As measured, HgS (phase not stated) has a band gap of 2.0 eV (pigment vermilion).
Task: estimate the TM result for mercury sulfide (P3m1, No. 156).
Answer: calculated VBM–CBM gap 0.00 eV